MnO8Ta2Zn2 [C2/c] (at 600 K) was studied in r2SCAN+U, where its median phonon mean free path for heat conduction equals 17 nm, its median velocity of the phonons responsible for heat conduction equals 2.4 km s⁻¹ and its median relaxation time of heat-carrying phonons equals 6.6 ps.
BiIn [P4/nmm] was studied in r²SCAN, where its superconducting gap Δ equals 0.064 meV, its London magnetic penetration depth equals 74 nm, its coherence length equals 1500 nm, its Sommerfeld constant γ including the electron-phonon factor (1 + λ) equals 1.9 mJ/(K² mol of formula units), its electronic density of states N(EF) for both spin directions equals 0.27 per eV per atom and its intraband plasma frequency Ωp equals 3.3 eV.
Within r²SCAN, the Bi 4f core level of BiCuOSe [P4/nmm] (reference: bismuth, in space group 166) is found to have a binding energy below the valence band edge of 158.68 eV, a XPS chemical shift of 1.68 eV, an initial-state term of the binding energy shift ΔEB of 1.12 eV and a screening contribution to ΔEB of 0.56 eV.
Within r²SCAN, LuInO3 [P63cm] is found to have an average on-site force constant of Lu of 207 N/m, an average on-site force constant of In of 312 N/m and an average on-site force constant of O of 186 N/m.
Electrons in AlF9Sc2 [P-3m1] was studied in HSE06 with spin–orbit coupling, where its thermoelectric power (TEP) at 600 K with doping of 1e+18 per cubic centimetre equals -876 uV/K, its thermoelectric power (TEP) at 600 K with doping of 1e+19 per cubic centimetre equals -678 uV/K, its thermoelectric power (TEP) at 600 K with doping of 1e+20 per cubic centimetre equals -480 uV/K and its thermoelectric power (TEP) at 600 K with doping of 1e+21 per cubic centimetre equals -281 uV/K.
Cu2BeSnTe4 [I-4] was studied in r²SCAN, where its Fröhlich-model mass m* of valence-band holes equals 0.32 mₑ and its Frohlich mass (electron) equals 0.20 mₑ.
Within r2SCAN with spin–orbit coupling, AsPSiZn [Cc] is found to have an intrinsic conductivity normalised by the scattering time τ along the axis of highest σ at 900 K of 0.0014 ×10¹⁸ per Ω m s, an undoped σ/τ along the second-best conducting axis at 900 K of 0.0013 ×10¹⁸ per Ω m s and a smallest eigenvalue of the σ/τ tensor at zero doping and 900 K of 0.0011 ×10¹⁸ per Ω m s.
La4OSe6V [P63mc] was studied in r²SCAN, where its root mean square atomic displacement (La, ∥ c, 298 K) equals 0.095 Å, its 298 K rms displacement ⟨u_⊥c²⟩^(1/2) of lanthanum atoms equals 0.121 Å, its root mean square atomic displacement (V, ∥ c, 298 K) equals 0.088 Å, its 298 K rms displacement ⟨u_⊥c²⟩^(1/2) of vanadium atoms equals 0.091 Å, its root mean square atomic displacement (O, ∥ c, 298 K) equals 0.093 Å and its 298 K rms displacement ⟨u_⊥c²⟩^(1/2) of oxygen atoms equals 0.092 Å.
Within r²SCAN, pretulite (O4PSc) is found to have an average vibrational frequency of the scandium atoms of 277 1/cm, an average vibrational frequency of the phosphorus atoms of 650 1/cm and an average vibrational frequency of the oxygen atoms of 527 1/cm.
S6Sc3Y [P21/m] was studied in r2SCAN with spin–orbit coupling (remark: The undoped crystal's own electrons and holes change the coefficient by 10 μV/K or more up to 10¹⁸ per cm³ at 900 K, and the second set's often at heavier doping and lower temperature too. Those values hang on the gap, and on giving electrons and holes the same relaxation time. r2SCAN usually makes a gap too narrow. HSE06 gives these bands a gap of 1.55 eV), where its intrinsic conductivity normalised by the scattering time τ along the axis of highest σ at 600 K equals 0.00031 ×10¹⁸ per Ω m s, its intrinsic conductivity normalised by the scattering time τ along the axis of highest σ at 900 K equals 0.013 ×10¹⁸ per Ω m s, its undoped σ/τ along the second-best conducting axis at 600 K equals 0.00027 ×10¹⁸ per Ω m s, its undoped σ/τ along the second-best conducting axis at 900 K equals 0.013 ×10¹⁸ per Ω m s, its smallest eigenvalue of the σ/τ tensor at zero doping and 600 K equals 0.00012 ×10¹⁸ per Ω m s and its smallest eigenvalue of the σ/τ tensor at zero doping and 900 K equals 0.0051 ×10¹⁸ per Ω m s.
AsBaNbO6 [P21/c] was studied in r²SCAN, where its static relative permittivity equals 11.7.
Within r2SCAN+U+rVV10 and HSE06, W2OF8 [P1] is found to have an optical permittivity ε_opt of 3.03, an ionic dielectric constant of 3.61, a refractive index n of 1.74, a birefringence δ of 0.512, a reflectivity below the band gap of 0.073 and a clamped-ion polarisability of 14.0 Å³ per formula unit.
Within r²SCAN, O7Sc3Ta [Cmcm] is found to have a volume of 11.4 A^3/atom.
I6O18Rb2Sn [R-3] (at 600 K) was studied in r²SCAN, where its median phonon mean free path for heat conduction equals 6.6 nm, its median velocity of the phonons responsible for heat conduction equals 1.9 km s⁻¹ and its median relaxation time of heat-carrying phonons equals 3.1 ps.
Ba3AgUS6 [R-3c] was studied in r2SCAN+rVV10, where its volume equals 27.2 A^3/atom.
Within r²SCAN, P4SiSr3 [Pnma] (at 300 K) is found to have a phonon thermal conductivity in the a direction inside one 100 nm grain of 1.3 W/m-K, a grain-interior phonon thermal conductivity parallel to b at 100 nm grain size of 1.6 W/m-K and a c-axis κph within one 100 nm crystallite of 1.0 W/m-K.
Electrons in Sr5As4 [Cmce] was studied in r2SCAN with spin–orbit coupling (remark: The undoped crystal's own electrons and holes change the coefficient by 10 μV/K or more up to 10¹⁸ per cm³ at 600 K and up to 10¹⁹ at 900 K, and the second set's often at heavier doping and lower temperature too. Those values hang on the gap, and on giving electrons and holes the same relaxation time. r2SCAN usually makes a gap too narrow. HSE06 gives these bands a gap of 1.03 eV), where its thermoelectric power (TEP) at 900 K with doping of 1e+18 per cubic centimetre equals -54 uV/K, its thermoelectric power (TEP) at 900 K with doping of 1e+19 per cubic centimetre equals -318 uV/K, its thermoelectric power (TEP) at 900 K with doping of 1e+20 per cubic centimetre equals -368 uV/K and its thermoelectric power (TEP) at 900 K with doping of 1e+21 per cubic centimetre equals -172 uV/K.
Within r²SCAN, Li5BiO5 [C2/m] is found to have a maximum polar LO phonon wavenumber of 751 1/cm.
Electrons in trigonal KLiO4S was studied in r2SCAN with spin–orbit coupling, where its maximum S²σ/τ at 300 K equals 3.2 ×10¹⁰ W/(m K² s), its maximum S²σ/τ at 600 K equals 9.1 ×10¹⁰ W/(m K² s) and its maximum S²σ/τ at 900 K equals 16 ×10¹⁰ W/(m K² s).
Within r2SCAN+rVV10, Ta2Te3 [C2/m] is found to have a u_rms(Ta) along a at 298 K of 0.095 Å, a root-mean-square displacement of tantalum atoms along b at 298 K of 0.084 Å, a root mean square atomic displacement (Ta, ∥ c, 298 K) of 0.080 Å, a u_rms(Te) along a at 298 K of 0.095 Å, a root-mean-square displacement of tellurium atoms along b at 298 K of 0.081 Å and a root mean square atomic displacement (Te, ∥ c, 298 K) of 0.091 Å.
Within r2SCAN and r2SCAN+rVV10, AlSe [P-6m2] is found to have a static relative permittivity of 7.7.
Within r2SCAN+rVV10, Sb2Sn2Te5 [P-3m1] is found to have a minimum Sb–Te interatomic distance of 3.01 Å and a minimum Sn–Te interatomic distance of 3.13 Å.
FMgNaO4S [C2/c] was studied in r²SCAN, where its phonon cutoff frequency equals 1214 1/cm, its highest Γ-point LO phonon wavenumber equals 1214 1/cm, its mean phonon frequency equals 449 1/cm, its θD (from mean phonon frequency) equals 861 K, its max. phononic bandgap width equals 326 1/cm and its zero-point energy (ZPE) equals 83.4 meV atom⁻¹.
Hg(OH)F [P212121] was studied in r2SCAN with spin–orbit coupling, where its intrinsic a-axis thermopower at 900 K equals -722 uV/K, its thermoelectric power of the undoped crystal parallel to the b axis at 900 K equals -616 uV/K and its thermoelectric power of the undoped crystal parallel to the c axis at 900 K equals -609 uV/K.
O12S3Sn2 [P-1] was studied in r²SCAN, where its optical permittivity ε_opt equals 2.95, its refractive index n equals 1.72, its birefringence δ equals 0.060, its reflectivity below the band gap equals 0.070, its clamped-ion polarisability equals 21.9 Å³ per formula unit and its maximum polar LO phonon wavenumber equals 1347 1/cm.
AlLu3O6 [Cmc21] (at 300 K) was studied in r²SCAN, where its median phonon mean free path for heat conduction equals 50 nm, its median velocity of the phonons responsible for heat conduction equals 2.7 km s⁻¹ and its median relaxation time of heat-carrying phonons equals 16 ps.
S5Sm2U [Pnma] was studied in r²SCAN, where its root-mean-square displacement of Sm along one axis at 298 K equals 0.084 Å, its root-mean-square displacement of U along one axis at 298 K equals 0.077 Å and its root-mean-square displacement of S along one axis at 298 K equals 0.087 Å.
C4TaTi3 [Pm-3m] was studied in r²SCAN, where its calculated fundamental gap including spin–orbit effects equals 0.00 eV.
Within r²SCAN, NaGeNbO5 [P21/c] is found to have a root-mean-square displacement of Na along one axis at 298 K of 0.140 Å, a root-mean-square displacement of Ge along one axis at 298 K of 0.070 Å, a root-mean-square displacement of Nb along one axis at 298 K of 0.069 Å and a root-mean-square displacement of O along one axis at 298 K of 0.095 Å.
Sc2MgGa2 [P4/mbm] was studied in r²SCAN, where its pressure derivative of the highest mode frequency equals 5.4 cm-1/GPa, its mode Grüneisen parameter of the highest-frequency phonon equals 1.55, its minimum phonon Gruneisen parameter with a low-frequency cutoff of 50 cm-1 equals 0.4 and its K0 equals 75 GPa.
NaCuSe [P4/nmm] was studied in r2SCAN with spin–orbit coupling (remark: The undoped crystal's own electrons and holes change the coefficient by 10 μV/K or more up to 10¹⁸ per cm³ at 600 K and up to 10¹⁹ at 900 K, and the second set's often at heavier doping and lower temperature too. Those values, of which some even have their sign reversed, hang on the gap, and on giving electrons and holes the same relaxation time. r2SCAN usually makes a gap too narrow. HSE06 gives these bands a gap of 1.16 eV), where its intrinsic a-axis thermopower at 300 K equals -579 uV/K, its intrinsic a-axis thermopower at 600 K equals -273 uV/K, its intrinsic a-axis thermopower at 900 K equals -174 uV/K, its thermoelectric power of the undoped crystal parallel to the c axis at 300 K equals -842 uV/K, its thermoelectric power of the undoped crystal parallel to the c axis at 600 K equals -450 uV/K and its thermoelectric power of the undoped crystal parallel to the c axis at 900 K equals -321 uV/K.
Within HSE06 with spin–orbit coupling, electrons in Ag2BaSe2SiTe2 [C2] is found to have a thermoelectric power (TEP) at 600 K with doping of 1e+18 per cubic centimetre of -471 uV/K, a thermoelectric power (TEP) at 600 K with doping of 1e+19 per cubic centimetre of -276 uV/K and a thermoelectric power (TEP) at 600 K with doping of 1e+20 per cubic centimetre of -111 uV/K.